We ran r2SCAN meta-GGA on Ba5Sc6O14 (#36) and found that its E(VB) − E(VB−1) is 0.00 eV.

We ran r2SCAN meta-GGA on CsKPoO3 (#164) and found that its E(VB) − E(VB−1) is 0.00 eV.

We ran r2SCAN meta-GGA on KLiZnS2 (#119) and found that its E(VB) − E(VB−1) is 0.00 eV.

We ran r²SCAN+rVV10 on K2SnSb2Se6 (#147) and found that its E(VB) − E(VB−1) is 0.21 eV.

When K3LaPr2Te6 (#12) is calculated with r²SCAN+rVV10, the E(VB) − E(VB−1) is 0.00 eV.

When Hg2SiSe4 (#82) is calculated with r²SCAN+rVV10, the E(VB) − E(VB−1) is 0.00 eV.

We ran r2SCAN meta-GGA on KLiZrS3 (#11) and found that its E(VB) − E(VB−1) is 0.00 eV.

We ran r2SCAN meta-GGA on CaScGa (#62) and found that its E(VB) − E(VB−1) is 0.00 eV.

We ran r2SCAN meta-GGA on RuTeSe (P213) and found that its E(VB) − E(VB−1) is 0.00 eV.

When K2SeCl8 (#12) is calculated with r²SCAN+rVV10, the E(VB) − E(VB−1) is 0.18 eV.

We ran r2SCAN meta-GGA on KAuC2 (P4/mmm) and found that its E(VB) − E(VB−1) is 0.00 eV.

When Cs2CdCr4O14·2H2O (#2) is calculated with r2SCAN meta-GGA, the E(VB) − E(VB−1) is 0.05 eV.